When epsilon-FeSi (space group P213, cubic) is calculated with SevenNet-l3i5 (machine-learned potential), the ΔH_f is -0.6 eV atom⁻¹. In the lab, FeSi (P213) shows a formation enthalpy of -0.416 eV/atom (298 K, listed as formation energy). When TiGeO4 (space group P21/c, monoclinic) is calculated with SCAN, the ΔH_f is -2.6 eV atom⁻¹. When Pd4Te3S5 (space group R3, rhombohedral) is calculated with GGA-PBE, the ΔH_f is -0.2 eV atom⁻¹. We ran GGA-PBEsol on AlIn3GaP3As2 (space group Pm) and found that its ΔH_f is -0.3 eV atom⁻¹.